Simulation summary

An O atom (bonded to 1 Ga and 3 Zn; 3.38 Å from the defect) at interstitial H (charge -1; as a hydroxyl; nearest metals Ga at 2.3 Å, Zn at 2.3 Å, Zn at 2.4 Å, Zn at 2.6 Å and Zn at 2.7 Å) in amorphous Ga-Zn mixed oxide with a molar Ga-to-Zn ratio of 1:2 was studied in r2SCAN (remark: such values missed their lab check; a learned potential made the glass; metals trap two of the electrons, and in HSE06 such forms are almost never as stable as charge +1; includes a lasting rearrangement of the glass), where its nuclear quadrupole coupling constant C_Q of ¹⁷O equals 2.09 MHz and its electric field gradient asymmetry parameter equals 0.71. An O atom (bonded to 2 Ga and 2 Zn at 1.90 to 2.14 Å) in amorphous In-Ga-Zn-O (In:Ga:Zn = 1:2:1) (pristine structure from quench run 2) was studied in r2SCAN (remark: such values missed their lab check; a learned potential made the glass), where its nuclear quadrupole coupling constant C_Q of ¹⁷O equals -2.81 MHz and its electric field gradient asymmetry parameter equals 0.66. Within r2SCAN, an O atom (bonded to 2 In and 2 Zn; 2.85 Å from the defect) at an O vacancy holding one H (charge -1; as H on metal; the missing O was bonded to 1 In and 2 Zn; nearest metals Zn at 1.8 Å, Zn at 2.0 Å, In at 2.2 Å, In at 3.2 Å and Zn at 3.3 Å) in amorphous In-Zn mixed oxide with a molar In-to-Zn ratio of 1:2 (remark: such values missed their lab check; a learned potential made the glass; it may ionize in a larger cell; metals trap two of the electrons, and in HSE06 such forms are almost never as stable as charge +1) is found to have a nuclear quadrupole coupling constant C_Q of ¹⁷O of -4.00 MHz and an electric field gradient asymmetry parameter of 0.82. Within r2SCAN with semicore states, an O atom (bonded to 1 In, 1 Ga and 1 Zn at 1.82 to 2.10 Å) in non-crystalline InGaZnO4 formed by cooling at 270 kelvin per picosecond (pristine structure from quench run 2) (remark: such values missed their lab check; a learned potential made the glass) is found to have a nuclear quadrupole coupling constant C_Q of ¹⁷O of 5.74 MHz. Within HSE06 on r2SCAN geometries, an O atom (bonded to 1 In, 2 Ga and 1 Zn; 3.45 Å from the defect) at interstitial H (charge +1; as a hydroxyl; nearest metals Ga at 2.4 Å, Zn at 2.8 Å, In at 2.8 Å, In at 3.4 Å and In at 3.5 Å) in amorphous In-Ga-Zn-O (In:Ga:Zn = 2:3:1) (remark: such values missed their lab check; a learned potential made the glass) is found to have a nuclear quadrupole coupling constant C_Q of ¹⁷O of -2.28 MHz. Within r2SCAN, an O atom (bonded to 3 In and 1 Ga; 3.45 Å from the defect) at an O vacancy holding one H (charge -1; as H on metal; the missing O was bonded to 1 Ga and 2 Zn; nearest metals Zn at 1.6 Å, Zn at 1.9 Å, Ga at 2.0 Å, Zn at 2.9 Å and Ga at 3.3 Å) in amorphous In-Ga-Zn-O (In:Ga:Zn = 1:1:2) (remark: such values missed their lab check; a learned potential made the glass; it may ionize in a larger cell; metals trap two of the electrons, and in HSE06 such forms are almost never as stable as charge +1) is found to have a nuclear quadrupole coupling constant C_Q of ¹⁷O of 2.98 MHz and an electric field gradient asymmetry parameter of 0.31. Within LAK on r2SCAN geometries, an O atom (bonded to 2 In, 1 Ga and 1 Zn; 3.38 Å from the defect) at an O vacancy (charge +2; the missing O was bonded to 2 In, 1 Ga and 1 Zn; nearest metals Zn at 2.2 Å, Ga at 2.4 Å, In at 2.4 Å, In at 2.6 Å and Zn at 3.5 Å) in amorphous In-Ga-Zn-O (In:Ga:Zn = 2:1:1) (remark: such values missed their lab check; a learned potential made the glass) is found to have a nuclear quadrupole coupling constant C_Q of ¹⁷O of -2.28 MHz. Within r2SCAN, an O atom (bonded to 3 Ga; 2.90 Å from the defect) at interstitial H (charge -1; as H on metal; nearest metals Ga at 1.6 Å, Ga at 1.9 Å, Ga at 2.6 Å, Zn at 2.7 Å and Zn at 3.2 Å) in amorphous Ga-Zn mixed oxide with a molar Ga-to-Zn ratio of 2:1 (remark: such values missed their lab check; a learned potential made the glass; usually not the lowest form at this charge) is found to have a nuclear quadrupole coupling constant C_Q of ¹⁷O of 3.66 MHz and an electric field gradient asymmetry parameter of 0.75. An O atom (bonded to 2 In and 2 Zn at 1.91 to 2.16 Å) in amorphous In-Ga-Zn-O (In:Ga:Zn = 4:2:3) (pristine structure from quench run 4) was studied in LAK on r2SCAN geometries (remark: such values missed their lab check; a learned potential made the glass), where its nuclear quadrupole coupling constant C_Q of ¹⁷O equals -1.67 MHz. An O atom (bonded to 1 In and 2 Ga; 3.02 Å from the defect) at an O vacancy holding two H (charge 0; as two H on metals; the missing O was bonded to 1 In and 2 Ga; nearest metals Ga at 2.1 Å, Ga at 2.4 Å, In at 2.5 Å, Ga at 2.9 Å and Ga at 3.3 Å) in amorphous In-Ga-Zn-O (In:Ga:Zn = 1:4:1) was studied in HSE06 on r2SCAN geometries (remark: such values missed their lab check; a learned potential made the glass), where its nuclear quadrupole coupling constant C_Q of ¹⁷O equals 6.10 MHz. An O atom (bonded to 1 Ga and 2 Zn; 2.74 Å from the defect) at interstitial H (charge -1; as H on metal; nearest metals Zn at 1.6 Å, Zn at 1.7 Å, Zn at 2.9 Å, In at 2.9 Å and Ga at 3.0 Å) in amorphous In-Ga-Zn-O (In:Ga:Zn = 5:1:3) was studied in LAK on r2SCAN geometries (remark: such values missed their lab check; a learned potential made the glass; usually not the lowest form at this charge; the sign means little, as η is near 1), where its nuclear quadrupole coupling constant C_Q of ¹⁷O equals -4.39 MHz. An O atom (bonded to 3 In and 1 Zn; 2.73 Å from the defect) at interstitial H (charge +1; as a hydroxyl; nearest metals In at 2.6 Å, In at 2.7 Å, In at 2.9 Å, In at 3.0 Å and In at 3.2 Å) in amorphous In-Zn mixed oxide with a molar In-to-Zn ratio of 5:1 was studied in r2SCAN (remark: such values missed their lab check; a learned potential made the glass), where its nuclear quadrupole coupling constant C_Q of ¹⁷O equals -2.70 MHz and its electric field gradient asymmetry parameter equals 0.55. Within LAK on r2SCAN geometries, an O atom (bonded to 2 Ga and 2 Zn; 1.78 Å from the defect) at an O vacancy holding one H (charge -1; as H on metal; the missing O was bonded to 2 Ga and 2 Zn; nearest metals Ga at 1.3 Å, Zn at 1.8 Å, Zn at 2.0 Å, Zn at 3.1 Å and Ga at 3.6 Å) in amorphous In-Ga-Zn-O (In:Ga:Zn = 1:3:6) (remark: such values missed their lab check; a learned potential made the glass; metals trap two of the electrons, and in HSE06 such forms are almost never as stable as charge +1; includes a lasting rearrangement of the glass) is found to have a nuclear quadrupole coupling constant C_Q of ¹⁷O of 2.47 MHz. An O atom (bonded to 2 In and 2 Zn; 3.86 Å from the defect) at an O vacancy (charge 0; the missing O was bonded to 4 Zn; nearest metals Zn at 1.7 Å, Zn at 1.9 Å, Zn at 1.9 Å, Zn at 3.0 Å and In at 3.4 Å) in amorphous In-Ga-Zn oxide (In:Ga:Zn = 1:1:4) was studied in HSE06 on r2SCAN geometries (remark: such values missed their lab check; a learned potential made the glass), where its nuclear quadrupole coupling constant C_Q of ¹⁷O equals -3.01 MHz. An O atom (bonded to 3 In and 1 Zn at 2.11 to 2.24 Å) in amorphous In-Ga-Zn oxide (In:Ga:Zn = 10:1:1) (defect-free, quenched sample 1) was studied in r2SCAN (remark: such values missed their lab check; a learned potential made the glass), where its nuclear quadrupole coupling constant C_Q of ¹⁷O equals 3.50 MHz and its electric field gradient asymmetry parameter equals 0.26. Within HSE06 on r2SCAN geometries, an O atom (bonded to 4 In; 3.66 Å from the defect) at an O vacancy holding two H (charge 0; as two H on metals; the missing O was bonded to 4 In; nearest metals In at 2.1 Å, In at 2.4 Å, In at 2.7 Å, In at 2.8 Å and In at 3.5 Å) in amorphous In2O3 (remark: such values missed their lab check; a learned potential made the glass; includes a lasting rearrangement of the glass) is found to have a nuclear quadrupole coupling constant C_Q of ¹⁷O of -3.37 MHz. Within r2SCAN, an O atom (bonded to 3 Ga; 3.58 Å from the defect) at interstitial H (charge +1; as a hydroxyl; nearest metals Ga at 2.3 Å, Ga at 2.4 Å, Ga at 2.5 Å, Ga at 2.5 Å and Ga at 3.1 Å) in amorphous Ga-Zn mixed oxide with a molar Ga-to-Zn ratio of 5:1 (remark: such values missed their lab check; a learned potential made the glass) is found to have a nuclear quadrupole coupling constant C_Q of ¹⁷O of 5.11 MHz and an electric field gradient asymmetry parameter of 0.12. Within HSE06 on r2SCAN geometries, an O atom (bonded to 4 In; 3.44 Å from the defect) at an O vacancy (charge +2; the missing O was bonded to 3 In; nearest metals In at 2.3 Å, In at 2.5 Å, In at 2.6 Å, In at 2.6 Å and Ga at 3.5 Å) in amorphous In-Ga oxide (In:Ga = 3:1) (remark: such values missed their lab check; a learned potential made the glass) is found to have a nuclear quadrupole coupling constant C_Q of ¹⁷O of 2.02 MHz. Within HSE06 on r2SCAN geometries, an O atom (bonded to 2 In, 1 Ga and 1 Zn; to 2 In and 1 Ga without the defect; 3.44 Å from the defect) at an O vacancy holding two H (charge +2; as one H on metal and a hydroxyl; the missing O was bonded to 2 In, 1 Ga and 1 Zn; nearest metals In at 1.6 Å, Ga at 2.4 Å, In at 2.5 Å, Zn at 2.8 Å and In at 3.7 Å) in amorphous In-Ga-Zn oxide (In:Ga:Zn = 4:1:1) (remark: such values missed their lab check; a learned potential made the glass) is found to have a nuclear quadrupole coupling constant C_Q of ¹⁷O of 2.46 MHz. Within LAK on r2SCAN geometries, an O atom (bonded to 2 In and 2 Zn; 3.12 Å from the defect) at interstitial H (charge +1; as a hydroxyl; nearest metals Zn at 2.4 Å, In at 2.5 Å, Ga at 2.6 Å, Ga at 2.9 Å and In at 2.9 Å) in amorphous In-Ga-Zn-O (In:Ga:Zn = 3:1:2) (remark: such values missed their lab check; a learned potential made the glass; includes a lasting rearrangement of the glass) is found to have a nuclear quadrupole coupling constant C_Q of ¹⁷O of 3.51 MHz. Within r2SCAN, an O atom (bonded to 2 In and 2 Zn at 2.07 to 2.19 Å) in amorphous In-Ga-Zn-O (In:Ga:Zn = 5:1:6) (pristine structure from quench run 2) (remark: such values missed their lab check; a learned potential made the glass) is found to have a nuclear quadrupole coupling constant C_Q of ¹⁷O of -3.54 MHz and an electric field gradient asymmetry parameter of 0.31. Within LAK on r2SCAN geometries, an O atom (bonded to 2 In and 1 Ga; 3.94 Å from the defect) at an O vacancy (charge +2; the missing O was bonded to 1 In and 2 Ga; nearest metals Ga at 2.2 Å, In at 2.6 Å, Ga at 3.0 Å, Zn at 3.4 Å and In at 3.5 Å) in amorphous In-Ga-Zn-O (In:Ga:Zn = 1:3:2) (remark: such values missed their lab check; a learned potential made the glass; includes a lasting rearrangement of the glass) is found to have a nuclear quadrupole coupling constant C_Q of ¹⁷O of 5.20 MHz. Within LAK on r2SCAN geometries, an O atom (bonded to 2 In and 1 Ga; 2.78 Å from the defect) at an O vacancy holding one H (charge -1; as H on metal; the missing O was bonded to 2 In and 1 Ga; nearest metals Ga at 1.7 Å, In at 2.3 Å, In at 2.4 Å, Ga at 3.1 Å and In at 3.2 Å) in amorphous In-Ga oxide (In:Ga = 1:1) (remark: such values missed their lab check; a learned potential made the glass; metals trap two of the electrons, and in HSE06 such forms are almost never as stable as charge +1) is found to have a nuclear quadrupole coupling constant C_Q of ¹⁷O of -5.27 MHz.